Simulation summary

Calculations on Ag7CuCr8Hf8S32 [Fmm2] (gap: HSE06, wavelength: 589, thickness: 500) with r2SCAN with independent particles and HSE06's gap yield a spread in the absorption edge across light polarizations of 0.16 eV, an absorption coefficient at 589 nm of 5.34 per μm, a photovoltaic efficiency limit for an absorber thickness of 500 nm of 26.9 % and an ion-clamped dielectric constant within the independent-particle approximation (IPA) of 8.39. With r2SCAN+rVV10 with independent particles and G0W0's gap, we obtain for K2Se2O7 [C2/c] (gap: G0W0, wavelength: 589, thickness: 500) a spread in the absorption edge across light polarizations of 0.16 eV, an absorption coefficient at 589 nm of 0.00 per μm, a photovoltaic efficiency limit for an absorber thickness of 500 nm of 0.0 %, an ion-clamped dielectric constant within the independent-particle approximation (IPA) of 2.56 and a ν_d of 70.6. Calculations on trirutile magnesium antimonate (gap: G0W0, wavelength: 589, thickness: 500) with r2SCAN with independent particles and G0W0's gap yield a spread in the absorption edge across light polarizations of 0.81 eV, an absorption coefficient at 589 nm of 0.00 per μm, a photovoltaic efficiency limit for an absorber thickness of 500 nm of 0.0 %, an ion-clamped dielectric constant within the independent-particle approximation (IPA) of 3.44 and a ν_d of 46.4. With r2SCAN+rVV10 with independent particles and G0W0's gap, we obtain for chalcopyrite MgSnAs2 [I-42d] (gap: G0W0, wavelength: 589, thickness: 500) a spread in the absorption edge across light polarizations of 0.10 eV, an absorption coefficient at 589 nm of 5.36 per μm, a photovoltaic efficiency limit for an absorber thickness of 500 nm of 28.7 % and an ion-clamped dielectric constant within the independent-particle approximation (IPA) of 9.17. With r2SCAN+U with independent particles and HSE06's gap, we obtain for MgFe2Ti2Sn(PO4)6 [R3] (gap: HSE06, wavelength: 589, thickness: 500) a spread in the absorption edge across light polarizations of 0.05 eV, an absorption coefficient at 589 nm of 0.00 per μm, a photovoltaic efficiency limit for an absorber thickness of 500 nm of 7.8 % and an ion-clamped dielectric constant within the independent-particle approximation (IPA) of 3.47. In experiments on SnO2 (P42/mnm), the electronic permittivity is 4.1 (approximate value). Calculations on rutile SnO2 [P42/mnm] (gap: G0W0, wavelength: 589, thickness: 500) with r2SCAN with independent particles and G0W0's gap yield a spread in the absorption edge across light polarizations of 0.65 eV, an absorption coefficient at 589 nm of 0.00 per μm, a photovoltaic efficiency limit for an absorber thickness of 500 nm of 0.0 %, an ion-clamped dielectric constant within the independent-particle approximation (IPA) of 3.63 and a ν_d of 38.0. With r2SCAN with independent particles and HSE06's gap, we obtain for Ca(SeCN)2 [C2/c] (gap: HSE06, wavelength: 589, thickness: 500) a spread in the absorption edge across light polarizations of 0.17 eV, an absorption coefficient at 589 nm of 0.00 per μm, a photovoltaic efficiency limit for an absorber thickness of 500 nm of 0.0 %, an ion-clamped dielectric constant within the independent-particle approximation (IPA) of 4.11 and a ν_d of 19.1. Calculations on calcium hexafluoroplatinate [R-3] (gap: HSE06, wavelength: 589, thickness: 500) with r2SCAN with independent particles and HSE06's gap yield a spread in the absorption edge across light polarizations of 0.07 eV, an absorption coefficient at 589 nm of 0.00 per μm, a photovoltaic efficiency limit for an absorber thickness of 500 nm of 0.0 %, an ion-clamped dielectric constant within the independent-particle approximation (IPA) of 2.50 and a ν_d of 50.7.